Calculated properties

Formula	Symmetry	System	Theory	Remark	Equilibrium activation energy of diffusion by W vacancies, from its most stable site (W-rich) [eV]	Equilibrium activation energy of diffusion by W vacancies, from its most stable site (C-rich) [eV]
WC	P-6m2	Mg impurity, rich limits set by the pure elements or spontaneous vacancies, ignoring other compounds	PBEsol on r2SCAN geometries	the same calculation in r2SCAN missed its lab check; may not be converged with the cell's size; this route is in doubt	9.54	9.05
W$_{2}$C	P-31m	Si impurity, rich limits set by the pure elements or spontaneous vacancies, ignoring other compounds	PBEsol on r2SCAN geometries	the same calculation in r2SCAN missed its lab check	3.85	3.75